Calculated properties

According to r2SCAN, Mg₃Pd₄Sn₂ (P-3m1) has a formation energy of -0.61 eV/atom.
According to r2SCAN, Ca₃RhCu (Pmmn) has a formation energy of -0.22 eV/atom.
According to r2SCAN+rVV10, BiSn4Se5 (I4) has a formation energy of -0.37 eV/atom.
At the r2SCAN+rVV10 level, Cs₂RbCd₂Cl₇ (I4/mmm) shows a formation energy of -1.93 eV/atom.
According to r2SCAN, Sr₂Cu₃Zn (Fmmm) has a formation energy of -0.08 eV/atom.
According to r2SCAN, CrRu₃ (P6₃/mmc) has a formation energy of 0.04 eV/atom.
At the r2SCAN level, Ca₅Ag₄Al (P4/mmm) shows a formation energy of -0.26 eV/atom.
At the r2SCAN level, AmTiSbO₆ (P312) shows a formation energy of -2.65 eV/atom.
According to r2SCAN, Sc₈IrIn₂ (Immm) has a formation energy of -0.47 eV/atom.
At the r2SCAN+rVV10 level, Cs₃HgBr₅ (Pnma) shows a formation energy of -1.58 eV/atom.
At the r2SCAN level, NaCaAlF6·H2O (P21/c) shows a formation energy of -3.14 eV/atom.
At the r2SCAN+rVV10 level, C15H9F9Sn (P-1) shows a formation energy of -0.52 eV/atom.
At the r2SCAN level, AgAu (I4₁/amd) shows a formation energy of -0.08 eV/atom. In experiments on Ag0.5Au0.5 (alloy, Fm-3m), the formation enthalpy is -0.95 kcal/mol (solid solution).
At the r2SCAN level, Gd₂(BO₃)F₃ (P2₁/c) shows a formation energy of -3.79 eV/atom.
At the r2SCAN+rVV10 level, TbHoCl₃ (C2/m) shows a formation energy of -2.24 eV/atom.
According to r2SCAN, Sc₃Pt₂Ag₃ (P-62m) has a formation energy of -0.75 eV/atom.
At the r2SCAN level, BaMgZnS₃ (Cmcm) shows a formation energy of -1.67 eV/atom.
According to r2SCAN, Y₂Ni₁₅Ru₂ (R-3m) has a formation energy of -0.15 eV/atom.
According to r2SCAN, Ti4Ga5Al (P4/m) has a formation energy of -0.51 eV/atom.
At the r2SCAN+U level, Bi₂ZnCrO₆ (Cm) shows a formation energy of -1.61 eV/atom.
At the r2SCAN level, SrLa2BeO5 (Pna21) shows a formation energy of -3.40 eV/atom.
At the r2SCAN level, Ba₃Rh₇P₂ (R-3m) shows a formation energy of -0.64 eV/atom.
At the r2SCAN+U level, BaLaTi2O6 (P4/mmm) shows a formation energy of -3.50 eV/atom.
According to r2SCAN, TiAs2 (Pnma) has a formation energy of -0.69 eV/atom.
According to r2SCAN+rVV10, Ag₂TeSe₄ (Pbam) has a formation energy of 0.01 eV/atom.
According to r2SCAN, CrIr₄CuGa₂ (P4/mmm) has a formation energy of -0.31 eV/atom.
At the r2SCAN level, NbFe₅ (F-43m) shows a formation energy of -0.02 eV/atom.
According to r2SCAN, Y₂Pd₃Au₃ (R32) has a formation energy of -0.76 eV/atom.
At the r2SCAN+rVV10 level, Ba₆TeSe₃Cl₂ (C2/m) shows a formation energy of -2.30 eV/atom.
At the r2SCAN+rVV10 level, KHgPdCl₆ (C2) shows a formation energy of -1.06 eV/atom.
At the r2SCAN+rVV10 level, Cs₃CePm₂S₆ (C2/m) shows a formation energy of -2.14 eV/atom.
According to r2SCAN, La5Cu2Ag5 (C2/m) has a formation energy of -0.22 eV/atom.